Calculated properties

We ran r²SCAN on the (12-31) surface of CaLa3AlS7 (space group P63) (remark: may be polar) and found that its surface formation energy is 0.73 J/m².

When the (102) facet of YWB4 (space group Immm, #71) is calculated with r²SCAN, the surface formation energy is 1.78 J/m².

We ran r²SCAN on the (10-12) facet of Ti2MnFe3 (space group P63/mmc, #194) and found that its surface formation energy is 2.53 J/m².

When the (0001) facet of Bi2SeS2 (space group R-3m, #166) is calculated with r2SCAN+rVV10, the surface formation energy is 0.14 J/m².